r²SCAN+U gives copper tungsten oxide (Cu4WO5) [I-4, no. 82] a bulk modulus of 22 GPa. r2SCAN predicts that scandium titanium boride (Sc2TiB5) [Cmcm, no. 63] has a bulk modulus of 202 GPa. r2SCAN gives zirconium nitride (Zr6N5) [C2/m, no. 12] a bulk modulus of 226 GPa. r2SCAN gives the Y-Mg-Ga compound YMgGa [P6_3/mmc, no. 194] a bulk modulus of 61 GPa. r²SCAN+U gives BaLaNbNiO6 [P2_1/m, no. 11] a bulk modulus of 133 GPa. r²SCAN+U predicts that NiO7Si2Sn [C2, no. 5] has a bulk modulus of 173 GPa. r2SCAN gives bismuth indate [Pna2_1, no. 33] a bulk modulus of 105 GPa. r2SCAN predicts that lithium aluminum disulfide [I-42d, no. 122] has a bulk modulus of 49 GPa. r2SCAN gives alpha-mercurous molybdate a bulk modulus of 60 GPa. r²SCAN+rVV10 predicts that bismuth tin telluride (BiSnTe3) [R-3, no. 148] has a bulk modulus of 24 GPa. r2SCAN gives AgCuGeHgTe4 [I-4, no. 82] a bulk modulus of 47 GPa. r2SCAN predicts that the Ti-Al compound TiAl5 [P6_322, no. 182] has a bulk modulus of 103 GPa.